Simulation summary

orthorhombic Na2Pd3S4 (Fddd) / r2SCAN with spin–orbit coupling / VB spin splitting 0.00 meV / valence-band spin-splitting coefficient α 0.00 eV Å / SOC-induced conduction-band spin splitting 0.00 meV / spin-splitting parameter α of the conduction band 0.00 eV Å
tetragonal TmCu2Si2 (I4/mmm) / r²SCAN / DOS at the Fermi level 0.21 per eV per atom
monoclinic Mg2Ir2Ge (C2/c) / r²SCAN / volume per atom 17.6 Å3/atom
monoclinic Co3In2Ge2 (C2/m) / r²SCAN / plasma energy 2.31 eV / rms electron group velocity at E_F 2.84 ×10⁵ m/s / bulk resistivity × electron mean free path 28.0 ×10⁻¹⁶ Ω m² / plasma frequency along the direction where it is lowest 2.06 eV / highest plasma frequency ω_p in any direction 2.52 eV / ρλ product along the best axis 24.7 ×10⁻¹⁶ Ω m²
Rh5PdGa4 (P4/mmm) / r²SCAN / V_zz at the Pd nucleus -0.65 ×10²¹ V/m² / η_Q(Pd) 0.00 / magnitude of C_Q(Pd) 10.4 MHz / highest nuclear quadrupole resonance frequency of palladium 3.11 MHz
Ca2Pt4AlGe3 (P-4m2) / r²SCAN / R(450 nm) 48 % / R(550 nm) 57 % / R(633 nm) 65 % / R(650 nm) 65 %
Rb3MgHg2F9 (P-3m1) / HSE06 / calculated bandgap 3.83 eV
tetragonal Mg2NiRh2PdZn2 (P-4m2) / r²SCAN / Ni 3d PDOS per atom integrated over occupied states 9.1 / DOS-weighted average of E − E_F over occupied Ni 3d states -1.25 eV / Rh 4d PDOS per atom integrated over occupied states 8.9 / DOS-weighted average of E − E_F over occupied Rh 4d states -1.94 eV / Pd 4d PDOS per atom integrated over occupied states 9.6 / DOS-weighted average of E − E_F over occupied Pd 4d states -3.08 eV